Computed values

GaPO4 (space group P21) by DFT (r2SCAN) => elastic constant (C44) 15.8 GPa, elastic constant (C55) 14.4 GPa, elastic constant (C66) 9.8 GPa, elastic constant (C15) -0.6 GPa, elastic constant (C25) 3.2 GPa, elastic constant (C35) 2.4 GPa
Zr3PtAu2Al3 (space group P-62m) by DFT (r2SCAN) => elastic constant (C11) 233 GPa, elastic constant (C12) 99.7 GPa, elastic constant (C13) 118 GPa, elastic constant (C33) 233 GPa, elastic constant (C44) 102 GPa
monoclinic C<sub>5</sub>H<sub>8</sub>S<sub>2</sub> (space group P2<sub>1</sub>/c) by r2SCAN+rVV10 => elastic constant (C44) 6.0 GPa, elastic constant (C55) 9.0 GPa, elastic constant (C66) 8.6 GPa, elastic constant (C15) 0.9 GPa, elastic constant (C25) 1.2 GPa, elastic constant (C35) 3.7 GPa
monoclinic CaLaFeTiO<sub>6</sub> (space group Pc) by r2SCAN+U => elastic constant (C11) 313 GPa, elastic constant (C12) 126 GPa, elastic constant (C13) 132 GPa, elastic constant (C22) 285 GPa, elastic constant (C23) 119 GPa, elastic constant (C33) 301 GPa